Simulation summary

Task: estimate the HSE06 result for SrAcAlTiO<sub>6</sub> [R3m, rhombohedral].
Answer: volume 12 Å^3/atom

Q: What does r2SCAN+rVV10 give for Zn3AsTe2 [Pbca]?
A: The modulus of elasticity in shear is 27 GPa and the elastic modulus is 70 GPa.